First-principles data

formula & symmetry & method & result \\
\hline
Ba3TiAs3 & Cmce & r2SCAN+rVV10 & partial DOS of Ba 5d states at EF per eV and Ba atom 0.46; partial DOS of Ti 3d states at EF per eV and Ti atom 0.87; partial DOS of As 4s states at EF per eV and As atom 0.005; partial DOS of As 4p states at EF per eV and As atom 0.062 \\
Ca2PtZn3Ga4 & P-4m2 & DFT (r2SCAN) & partial DOS of Ca 3d states at EF per eV and Ca atom 0.40; partial DOS of Pt 5d states at EF per eV and Pt atom 0.38; partial DOS of Zn 3d states at EF per eV and Zn atom 0.014; partial DOS of Ga 4s states at EF per eV and Ga atom 0.062; partial DOS of Ga 4p states at EF per eV and Ga atom 0.46 \\
ZrTiIr2 & P4/mmm & DFT (r2SCAN) & partial DOS of Zr 4d states at EF per eV and Zr atom 1.03; partial DOS of Ti 3d states at EF per eV and Ti atom 0.57; partial DOS of Ir 5d states at EF per eV and Ir atom 0.29 \\
1T-VSe2 & - & r2SCAN+rVV10 & partial DOS of V 3d states at EF per eV and V atom 1.10; partial DOS of Se 4p states at EF per eV and Se atom 0.12 \\
Sr2Rh3ZnGa4 & No. 115 & DFT (r2SCAN) & partial DOS of Sr 4d states at EF per eV and Sr atom 0.38; partial DOS of Rh 4d states at EF per eV and Rh atom 0.60; partial DOS of Zn 3d states at EF per eV and Zn atom 0.016; partial DOS of Ga 4s states at EF per eV and Ga atom 0.071; partial DOS of Ga 4p states at EF per eV and Ga atom 0.44 \\
Hf4CuGaC2 & No. 187 & DFT (r2SCAN) & partial DOS of Hf 5d states at EF per eV and Hf atom 0.66; partial DOS of Cu 3d states at EF per eV and Cu atom 0.14; partial DOS of Ga 4s states at EF per eV and Ga atom 0.022; partial DOS of Ga 4p states at EF per eV and Ga atom 0.23; partial DOS of C 2p states at EF per eV and C atom 0.10 \\
Hf3ZrGe2 & No. 42 & DFT (r2SCAN) & partial DOS of Hf 5d states at EF per eV and Hf atom 0.52; partial DOS of Zr 4d states at EF per eV and Zr atom 0.51; partial DOS of Ge 4s states at EF per eV and Ge atom 0.011; partial DOS of Ge 4p states at EF per eV and Ge atom 0.091 \\
Sr5Au2In & No. 140 & DFT (r2SCAN) & partial DOS of Sr 4d states at EF per eV and Sr atom 0.56; partial DOS of Au 5d states at EF per eV and Au atom 0.034; partial DOS of In 5s states at EF per eV and In atom 0.016; partial DOS of In 5p states at EF per eV and In atom 0.91 \\
Ba16Pt3Au5 & No. 8 & DFT (r2SCAN) & partial DOS of Ba 5d states at EF per eV and Ba atom 0.52; partial DOS of Pt 5d states at EF per eV and Pt atom 0.039; partial DOS of Au 5d states at EF per eV and Au atom 0.016 \\
Pt14CuGa & No. 38 & DFT (r2SCAN) & partial DOS of Pt 5d states at EF per eV and Pt atom 1.36; partial DOS of Cu 3d states at EF per eV and Cu atom 0.29; partial DOS of Ga 4s states at EF per eV and Ga atom 0.094; partial DOS of Ga 4p states at EF per eV and Ga atom 0.15 \\
Fe2NiIr & No. 139 & DFT (r2SCAN) & partial DOS of Fe 3d states at EF per eV and Fe atom 0.61; partial DOS of Ni 3d states at EF per eV and Ni atom 0.44; partial DOS of Ir 5d states at EF per eV and Ir atom 0.44 \\
Mn2Ni2IrPtAl2 & No. 115 & DFT (r2SCAN) & partial DOS of Mn 3d states at EF per eV and Mn atom 0.21; partial DOS of Ni 3d states at EF per eV and Ni atom 0.74; partial DOS of Ir 5d states at EF per eV and Ir atom 0.29; partial DOS of Pt 5d states at EF per eV and Pt atom 0.34; partial DOS of Al 3p states at EF per eV and Al atom 0.26 \\
Sc2RuPt3Si4 & No. 115 & DFT (r2SCAN) & partial DOS of Sc 3d states at EF per eV and Sc atom 0.66; partial DOS of Ru 4d states at EF per eV and Ru atom 0.39; partial DOS of Pt 5d states at EF per eV and Pt atom 0.12; partial DOS of Si 3p states at EF per eV and Si atom 0.19 \\
Mn3GeN & Cmcm & DFT (r2SCAN) & partial DOS of Mn 3d states at EF per eV and Mn atom 0.42; partial DOS of Ge 4s states at EF per eV and Ge atom 0.020; partial DOS of Ge 4p states at EF per eV and Ge atom 0.21; partial DOS of N 2p states at EF per eV and N atom 0.081 \\
Cu3Ag & No. 51 & DFT (r2SCAN) & partial DOS of Cu 3d states at EF per eV and Cu atom 0.088; partial DOS of Ag 4d states at EF per eV and Ag atom 0.052 \\
TmHg3 & No. 194 & DFT (r2SCAN) & partial DOS of Tm 5d states at EF per eV and Tm atom 0.96; partial DOS of Hg 5d states at EF per eV and Hg atom 0.020 \\